Formula  Theory  Shortest C-Co distance (adsorbate C, surface Co) [Å]  Shortest N-Co distance (adsorbate N, surface Co) [Å]  Longest C-N bond length in the adsorbate [Å]  d(C–C) in the adsorbate [Å]
CH3N(C)CH2CN(CH)CH3 adsorbed on Co(0001)  rev-vdW-DF2  1.80  2.08  1.47  1.53